crystal; space group; functional; calculated E_gap [eV]
ordered Mg0.8Zn0.2Rh; P4/mmm, no. 123; r²SCAN+SOC; 0.00